Simulation summary

CsTl₂F₇ [Cmmm]
functional: r2SCAN
field gradient Vzz (Cs): 7.26 ×10²¹ V/m²
field gradient's asymmetry (Cs): 1
quadrupole coupling size (Cs): 0.602 MHz
highest NQR line (Cs): 0.115 MHz
field gradient Vzz (Tl): -8.94 ×10²¹ V/m²
field gradient's asymmetry (Tl): 0.72